Calculated properties

According to r²SCAN, δ-TiN (ISPIN = 1) has a density of 5.42 g/cm³, a cohesive energy of 6.67 eV/atom and a states at Fermi level of 0.407 per eV per atom. In experiments on TiN (face-centred cubic, Fm-3m), the density is 5.4 g/cm³ (298 K). In experiments on TiN (rock-salt, Fm-3m), the cohesive energy is 6.7 eV per atom.

At the r²SCAN level, Y$_{16}$Ru$_{15}$SbO$_{48}$ (P-1) shows a density of 6.91 g/cm³, an energy above competing phases of 99 meV/atom, a cohesive energy of 6.18 eV/atom and a states at Fermi level of 0.22 per eV per atom.

According to r²SCAN, Ta$_8$Al$_{16}$C$_{21}$ (Cm) (ISPIN = 1) has a density of 7.01 g/cm³, a cohesive energy of 6.49 eV/atom and a states at Fermi level of 0.192 per eV per atom.

According to OFR2, MnFe2Co3 (P4/mmm) has a density of 8.43 g/cm³ and a states at Fermi level of 0.23 per eV per atom.

According to r2SCAN+rVV10, YScBiO (P4/nmm) has a density of 6.89 g/cm³, an energy above competing phases of 268 meV/atom, a cohesive energy of 5.42 eV/atom and a states at Fermi level of 0.40 per eV per atom.

At the r²SCAN level, alpha-MnAs (P6$_3$/mmc) shows a density of 6.20 g/cm³, an energy above competing phases of -66 meV/atom, a cohesive energy of 3.49 eV/atom and a states at Fermi level of 0.40 per eV per atom. Measurements on MnAs (P63/mmc) find a density of 6.18 g/cm³.

According to r²SCAN, Tl$_2$HfF$_6$ (P-3m1) has a density of 7.51 g/cm³, an energy above competing phases of 10 meV/atom and a cohesive energy of 4.92 eV/atom.

At the r²SCAN level, Pr$_2$InGe$_2$ (P4/mbm) shows a density of 7.08 g/cm³, an energy above competing phases of -28 meV/atom and a states at Fermi level of 0.41 per eV per atom.

According to r²SCAN, γ-TiCu (P4/nmm) has a density of 6.56 g/cm³, an energy above competing phases of -10 meV/atom, a cohesive energy of 4.43 eV/atom and a states at Fermi level of 0.58 per eV per atom. Experimentally, TiCu (amorphous) has a density of 6.25 g/cm³.

According to r²SCAN, Nb$_{18}$VGa$_{11}$ (C2) has a density of 8.20 g/cm³, an energy above competing phases of 48 meV/atom, a cohesive energy of 5.42 eV/atom and a states at Fermi level of 0.42 per eV per atom.

According to r2SCAN+U, NiRh$_2$O$_4$ (I4$_1$md) has a density of 7.08 g/cm³ and an energy above competing phases of 50 meV/atom.

According to r2SCAN+rVV10, TlBiF4 (P21/m) has a density of 8.53 g/cm³, an energy above competing phases of -14 meV/atom and a cohesive energy of 3.84 eV/atom.

At the r²SCAN level, cubic TiC shows a density of 4.91 g/cm³, an energy above competing phases of -47 meV/atom, a cohesive energy of 7.12 eV/atom and a states at Fermi level of 0.12 per eV per atom. When it is measured, the density is 4.93 g/cm³ (cubic, 293 K) and the cohesive energy is 328 kcal/mol.

According to r²SCAN, Fe$_2$AlB$_2$ MAB phase has a density of 5.88 g/cm³, an energy above competing phases of 5 meV/atom, a cohesive energy of 5.37 eV/atom and a states at Fermi level of 0.13 per eV per atom.

According to LDA, TiAl3-type TaGa$_3$ has a density of 10.82 g/cm³, an energy above competing phases of -1 meV/atom and a states at Fermi level of 0.18 per eV per atom.

At the r2SCAN+rVV10 level, Ga7AlO12 (P-1) shows a density of 5.73 g/cm³, an energy above competing phases of 2 meV/atom and a cohesive energy of 5.26 eV/atom.

At the r2SCAN+rVV10 level, Gd$_3$TlO (Pm-3m) shows a density of 10.33 g/cm³, an energy above competing phases of -5 meV/atom, a cohesive energy of 5.13 eV/atom and a states at Fermi level of 0.40 per eV per atom.

According to r2SCAN+rVV10, SrInP (Pnma) has a density of 4.72 g/cm³, an energy above competing phases of 164 meV/atom and a cohesive energy of 3.48 eV/atom.

At the r2SCAN+rVV10 level, CrRh7Se36Cl24 (P1) shows a density of 4.20 g/cm³, an energy above competing phases of 16 meV/atom and a cohesive energy of 3.05 eV/atom.

According to r2SCAN+rVV10, K$_6$CdO$_4$ (P6$_3$mc) has a density of 3.24 g/cm³, an energy above competing phases of -35 meV/atom and a cohesive energy of 2.97 eV/atom.

According to r2SCAN+D4, ErSeI (Pmmn) has a density of 5.89 g/cm³ and an energy above competing phases of -11 meV/atom.

According to r²SCAN, La2Ni9Al (Cmmm) has a density of 8.07 g/cm³, an energy above competing phases of 4 meV/atom, a cohesive energy of 4.77 eV/atom and a states at Fermi level of 0.70 per eV per atom.

According to r²SCAN, Pb4Bi2Se7 (R-3m) has a density of 7.72 g/cm³, an energy above competing phases of 5 meV/atom and a cohesive energy of 3.16 eV/atom.

At the r2SCAN+rVV10 level, Zr3GeO8 (I-42m) shows a density of 6.00 g/cm³, an energy above competing phases of 0 meV/atom and a cohesive energy of 7.04 eV/atom.